monoclinic SrCu2Sn2(100) (space group No. 12), Sr-terminated, with Sn beneath; DFT-r2SCAN; work function: 2.14 eV
tetragonal Y5Pt2Sb(110) (space group No. 140), Y4Pt2-terminated, with Pt beneath; DFT-r2SCAN; work function: 3.25 eV
trigonal CaAgAu2Ga2(0001) (space group No. 164), AuGa-terminated, with Ag beneath; DFT-r2SCAN; work function: 4.55 eV
YRhSn (space group P-62m), (11-21) surface, ending in 2 Rh over 2 Y; DFT-r2SCAN; work function: 3.77 eV